Computed values

polar orthorhombic (Pca21) HfO2 with Ni on 9.38% of the cation sites and compensating vacancies on 4.69% of the O sites (stress-free, one quasi-random Hf29Ni3O61 cell, single domain, axis 1 the long one and 3 along the polarization as counted from fluorite) was studied in DFT (r2SCAN) (remark: not checked against measurements), where its elastic tensor component C$_{11}$ equals 342 GPa, its elastic tensor component C$_{22}$ equals 362 GPa, its elastic tensor component C$_{33}$ equals 366 GPa, its elastic tensor component C$_{23}$ equals 121 GPa, its elastic tensor component C$_{13}$ equals 108 GPa and its elastic tensor component C$_{12}$ equals 135 GPa.
Within DFT (PBEsol), polar orthorhombic (Pca21) ZrO2 with Er on 6.25% of the cation sites and compensating vacancies on 1.56% of the O sites ((001) film at +2% biaxial strain, one quasi-random Zr30Er2O63 cell, single domain, axis 1 the long one and 3 along the polarization as counted from fluorite) (remark: not checked against measurements) is found to have an elastic tensor component C$_{11}$ of 246 GPa, an elastic tensor component C$_{22}$ of 336 GPa, an elastic tensor component C$_{33}$ of 325 GPa, an elastic tensor component C$_{23}$ of 106 GPa, an elastic tensor component C$_{13}$ of 78 GPa and an elastic tensor component C$_{12}$ of 80 GPa.
Within DFT (PBEsol), wurtzite AlN with 25% In on the cation sublattice (stress-free, Al$_{36}$In$_{12}$N$_{48}$ SQS supercell, one configuration, monodomain) (remark: not checked against measurements) is found to have an elastic tensor component C$_{11}$ of 324 GPa, an elastic tensor component C$_{12}$ of 127 GPa, an elastic tensor component C$_{13}$ of 102 GPa, an elastic tensor component C$_{33}$ of 325 GPa and an elastic tensor component C$_{44}$ of 89 GPa.
Within DFT (PBEsol), (Sr, Si)-codoped w-AlN with Sr on 8.33% and Si on 8.33% of cation sites (stress-free, Al$_{40}$Sr$_{4}$Si$_{4}$N$_{48}$ SQS supercell, one configuration, monodomain) (remark: not checked against measurements) is found to have an elastic tensor component C$_{11}$ of 313 GPa, an elastic tensor component C$_{12}$ of 123 GPa, an elastic tensor component C$_{13}$ of 107 GPa, an elastic tensor component C$_{33}$ of 313 GPa and an elastic tensor component C$_{44}$ of 91 GPa.
(Zn, Ti)-codoped w-AlN with Zn on 16.7% and Ti on 16.7% of cation sites (single-domain (0001) epitaxial film, -3% biaxial strain, alloy modeled by one Al$_{32}$Zn$_{8}$Ti$_{8}$N$_{48}$ SQS) was studied in DFT (PBEsol) (remark: not checked against measurements), where its elastic tensor component C$_{11}$ equals 353 GPa, its elastic tensor component C$_{12}$ equals 170 GPa, its elastic tensor component C$_{13}$ equals 130 GPa, its elastic tensor component C$_{33}$ equals 359 GPa and its elastic tensor component C$_{44}$ equals 74 GPa.
polar orthorhombic (Pca21) HfO2 with Sc on 12.5% of the cation sites and Nb on 12.5% of the cation sites (stress-free, one quasi-random Hf24Sc4Nb4O64 cell, single domain, axis 1 the long one and 3 along the polarization as counted from fluorite) was studied in DFT (LDA) (remark: not checked against measurements), where its elastic tensor component C$_{11}$ equals 409 GPa, its elastic tensor component C$_{22}$ equals 404 GPa, its elastic tensor component C$_{33}$ equals 390 GPa, its elastic tensor component C$_{23}$ equals 135 GPa, its elastic tensor component C$_{13}$ equals 124 GPa and its elastic tensor component C$_{12}$ equals 161 GPa.
polar orthorhombic (Pca21) ZrO2 ((101) film at +3% biaxial strain, single domain, axis 1 the long one and 3 along the polarization as counted from fluorite) was studied in DFT (PBEsol) (remark: not checked against measurements), where its elastic tensor component C$_{11}$ equals 222 GPa, its elastic tensor component C$_{22}$ equals 343 GPa, its elastic tensor component C$_{33}$ equals 342 GPa, its elastic tensor component C$_{23}$ equals 93 GPa, its elastic tensor component C$_{13}$ equals 52 GPa and its elastic tensor component C$_{12}$ equals 48 GPa.
Pca2₁ HfO$_{2}$ with 6.25% Ca on cation sites, compensated by vacancies on 3.12% of O sites ((001) thin film under +2% epitaxial strain, equal biaxial, one Hf$_{30}$Ca$_{2}$O$_{62}$ SQS supercell, single-domain, Cartesian 1 along the longest lattice vector of the polar cell, 3 along +P with fluorite as the zero of polarization) was studied in DFT (PBEsol) (remark: not checked against measurements), where its elastic tensor component C$_{11}$ equals 246 GPa, its elastic tensor component C$_{22}$ equals 335 GPa, its elastic tensor component C$_{33}$ equals 333 GPa, its elastic tensor component C$_{23}$ equals 103 GPa, its elastic tensor component C$_{13}$ equals 75 GPa and its elastic tensor component C$_{12}$ equals 76 GPa.
Within r2SCAN+rVV10, wurtzite AlN ((0001) film at +2% biaxial strain, single domain) (remark: not checked against measurements) is found to have an elastic tensor component C$_{11}$ of 370 GPa, an elastic tensor component C$_{12}$ of 111 GPa, an elastic tensor component C$_{13}$ of 105 GPa, an elastic tensor component C$_{33}$ of 324 GPa and an elastic tensor component C$_{44}$ of 129 GPa.
Within DFT (r2SCAN), (Zn, Nb)-codoped w-GaN with Zn on 25% and Nb on 12.5% of cation sites (stress-free, Ga$_{30}$Zn$_{12}$Nb$_{6}$N$_{48}$ SQS supercell, one configuration, monodomain) (remark: not checked against measurements) is found to have an elastic tensor component C$_{11}$ of 293 GPa, an elastic tensor component C$_{12}$ of 127 GPa, an elastic tensor component C$_{13}$ of 102 GPa, an elastic tensor component C$_{33}$ of 297 GPa and an elastic tensor component C$_{44}$ of 75 GPa.
Within r2SCAN+rVV10, (Zn, Si)-codoped w-Al$_{0.67}$Sc$_{0.33}$N with Zn on 4.17% and Si on 4.17% of cation sites (stress-free, Al$_{28}$Sc$_{16}$Si$_{2}$Zn$_{2}$N$_{48}$ SQS supercell, one configuration, monodomain) (remark: not checked against measurements) is found to have an elastic tensor component C$_{11}$ of 306 GPa, an elastic tensor component C$_{12}$ of 148 GPa, an elastic tensor component C$_{13}$ of 134 GPa, an elastic tensor component C$_{33}$ of 209 GPa and an elastic tensor component C$_{44}$ of 97 GPa.
Within hybrid DFT (HSE06), polar orthorhombic Hf$_{0.5}$Zr$_{0.5}$O$_{2}$ (space group Pca2_1) with 3.12% of the cations replaced by Al and 1.56% of the anions replaced by F (unstressed, one Zr$_{16}$Hf$_{15}$AlO$_{63}$F special quasi-random structure, single-domain, long axis labelled 1, positive 3 along the polarization relative to the fluorite parent phase) (remark: not checked against measurements) is found to have an elastic tensor component C$_{11}$ of 336 GPa, an elastic tensor component C$_{22}$ of 404 GPa, an elastic tensor component C$_{33}$ of 401 GPa, an elastic tensor component C$_{23}$ of 131 GPa, an elastic tensor component C$_{13}$ of 94 GPa and an elastic tensor component C$_{12}$ of 128 GPa.
polar orthorhombic (Pca21) ZrO2 with N on 3.12% of the anion sites and compensating vacancies on 1.56% of the O sites ((111) film at +2% biaxial strain, Zr32O61N2 cell, single domain, axis 1 the long one and 3 along the polarization as counted from fluorite) was studied in DFT (LDA) (remark: not checked against measurements), where its elastic tensor component C$_{11}$ equals 343 GPa, its elastic tensor component C$_{22}$ equals 379 GPa, its elastic tensor component C$_{33}$ equals 381 GPa, its elastic tensor component C$_{23}$ equals 127 GPa, its elastic tensor component C$_{13}$ equals 108 GPa and its elastic tensor component C$_{12}$ equals 134 GPa.
(Sr, Zr)-codoped w-GaN with Sr on 4.17% and Zr on 4.17% of cation sites (stress-free, Ga$_{44}$Sr$_{2}$Zr$_{2}$N$_{48}$ SQS supercell, one configuration, monodomain) was studied in hybrid DFT (HSE06) (remark: not checked against measurements), where its elastic tensor component C$_{11}$ equals 324 GPa, its elastic tensor component C$_{12}$ equals 131 GPa, its elastic tensor component C$_{13}$ equals 104 GPa, its elastic tensor component C$_{33}$ equals 336 GPa and its elastic tensor component C$_{44}$ equals 88 GPa.
wurtzite GaN with Be on 25% of the cation sites and Hf on 25% of the cation sites (stress-free, one quasi-random Ga24Be12Hf12N48 cell, single domain) was studied in r2SCAN+rVV10 (remark: not checked against measurements), where its elastic tensor component C$_{11}$ equals 269 GPa, its elastic tensor component C$_{12}$ equals 135 GPa, its elastic tensor component C$_{13}$ equals 119 GPa, its elastic tensor component C$_{33}$ equals 258 GPa and its elastic tensor component C$_{44}$ equals 89 GPa.
Within DFT (PBEsol), Pca2₁ Hf$_{0.5}$Zr$_{0.5}$O$_{2}$ with 6.25% Ca on cation sites, compensated by vacancies on 3.12% of O sites (unstressed, one Hf$_{15}$Zr$_{15}$Ca$_{2}$O$_{62}$ special quasi-random structure, single-domain, long axis labelled 1, positive 3 along the polarization relative to the fluorite parent phase) (remark: not checked against measurements) is found to have an elastic tensor component C$_{11}$ of 344 GPa, an elastic tensor component C$_{22}$ of 357 GPa, an elastic tensor component C$_{33}$ of 361 GPa, an elastic tensor component C$_{23}$ of 125 GPa, an elastic tensor component C$_{13}$ of 116 GPa and an elastic tensor component C$_{12}$ of 142 GPa.
(Sr, Zr)-codoped w-AlN with Sr on 12.5% and Zr on 12.5% of cation sites (stress-free, Al$_{36}$Sr$_{6}$Zr$_{6}$N$_{48}$ SQS supercell, one configuration, monodomain) was studied in DFT (LDA) (remark: not checked against measurements), where its elastic tensor component C$_{11}$ equals 272 GPa, its elastic tensor component C$_{12}$ equals 129 GPa, its elastic tensor component C$_{13}$ equals 113 GPa, its elastic tensor component C$_{33}$ equals 248 GPa and its elastic tensor component C$_{44}$ equals 76 GPa.
Within DFT (LDA), wurtzite AlN with Si on 8.33% of the cation sites and C on 8.33% of the anion sites (stress-free, one quasi-random Al44Si4C4N44 cell, single domain) (remark: not checked against measurements) is found to have an elastic tensor component C$_{11}$ of 399 GPa, an elastic tensor component C$_{12}$ of 142 GPa, an elastic tensor component C$_{13}$ of 111 GPa, an elastic tensor component C$_{33}$ of 369 GPa and an elastic tensor component C$_{44}$ of 117 GPa.
(Mg, Ta)-codoped w-AlN with Mg on 25% and Ta on 12.5% of cation sites (single-domain (0001) epitaxial film, +3% biaxial strain, alloy modeled by one Al$_{30}$Mg$_{12}$Ta$_{6}$N$_{48}$ SQS) was studied in DFT (LDA) (remark: not checked against measurements), where its elastic tensor component C$_{11}$ equals 277 GPa, its elastic tensor component C$_{12}$ equals 120 GPa, its elastic tensor component C$_{13}$ equals 127 GPa, its elastic tensor component C$_{33}$ equals 90 GPa and its elastic tensor component C$_{44}$ equals 111 GPa.
Within DFT (r2SCAN), HfO$_{2}$ (polar orthorhombic, No. 29) doped with Lu and Ta on 3.12% and 3.12% of the cation sites respectively (unstressed, one Hf$_{30}$LuTaO$_{64}$ special quasi-random structure, single-domain, long axis labelled 1, positive 3 along the polarization relative to the fluorite parent phase) (remark: not checked against measurements) is found to have an elastic tensor component C$_{11}$ of 379 GPa, an elastic tensor component C$_{22}$ of 413 GPa, an elastic tensor component C$_{33}$ of 405 GPa, an elastic tensor component C$_{23}$ of 132 GPa, an elastic tensor component C$_{13}$ of 109 GPa and an elastic tensor component C$_{12}$ of 144 GPa.
polar orthorhombic (Pca21) ZrO2 with Ce on 3.12% of the cation sites (stress-free, one quasi-random Zr31CeO64 cell, single domain, axis 1 the long one and 3 along the polarization as counted from fluorite) was studied in hybrid DFT (HSE06) (remark: not checked against measurements), where its elastic tensor component C$_{11}$ equals 347 GPa, its elastic tensor component C$_{22}$ equals 402 GPa, its elastic tensor component C$_{33}$ equals 394 GPa, its elastic tensor component C$_{23}$ equals 132 GPa, its elastic tensor component C$_{13}$ equals 101 GPa and its elastic tensor component C$_{12}$ equals 135 GPa.
wurtzite AlN with Mg on 8.33% of the cation sites and Zr on 8.33% of the cation sites ((0001) film at +3% biaxial strain, one quasi-random Al40Mg4Zr4N48 cell, single domain) was studied in r2SCAN+rVV10 (remark: not checked against measurements), where its elastic tensor component C$_{11}$ equals 311 GPa, its elastic tensor component C$_{12}$ equals 108 GPa, its elastic tensor component C$_{13}$ equals 114 GPa, its elastic tensor component C$_{33}$ equals 215 GPa and its elastic tensor component C$_{44}$ equals 122 GPa.
polar orthorhombic ZrO$_{2}$ (space group Pca2_1) with 3.12% of the cations replaced by Al and 1.56% of the anions replaced by F (unstressed, one Zr$_{31}$AlO$_{63}$F special quasi-random structure, single-domain, long axis labelled 1, positive 3 along the polarization relative to the fluorite parent phase) was studied in r2SCAN+rVV10 (remark: not checked against measurements), where its elastic tensor component C$_{11}$ equals 352 GPa, its elastic tensor component C$_{22}$ equals 381 GPa, its elastic tensor component C$_{33}$ equals 375 GPa, its elastic tensor component C$_{23}$ equals 126 GPa, its elastic tensor component C$_{13}$ equals 103 GPa and its elastic tensor component C$_{12}$ equals 135 GPa.
ZrO$_{2}$ (polar orthorhombic, No. 29) doped with Lu and Nb on 3.12% and 3.12% of the cation sites respectively (unstressed, one Zr$_{30}$LuNbO$_{64}$ special quasi-random structure, single-domain, long axis labelled 1, positive 3 along the polarization relative to the fluorite parent phase) was studied in DFT (LDA) (remark: not checked against measurements), where its elastic tensor component C$_{11}$ equals 398 GPa, its elastic tensor component C$_{22}$ equals 390 GPa, its elastic tensor component C$_{33}$ equals 369 GPa, its elastic tensor component C$_{23}$ equals 132 GPa, its elastic tensor component C$_{13}$ equals 127 GPa and its elastic tensor component C$_{12}$ equals 164 GPa.